Calculated properties

ScNb2Si2 (P4/mbm) / HSE12s / theoretical band gap: 0.00 eV